Computed values

According to DD-RSH-CAM, aluminium chloride (Cmcm) has a calculated bandgap of 6.31 eV.